Formula & Symmetry & System & Functional & Result \\
\hline
Fe$_{7}$Co(001) surface & #71 & outermost layer FeCo, subsurface 2 Fe and, on the other side, outermost layer 2 Fe, subsurface 2 Fe and 2 Fe & r2SCAN & mean surface energy 2.62 J/m²; mean tensile surface stress averaged over directions 2.0 N/m \\
Mg$_{15}$Si(10$\bar{1}$0) surface & #187 & outermost layer 4 Mg, subsurface 4 Mg and Mg$_{3}$Si & r2SCAN & work function 3.7 eV \\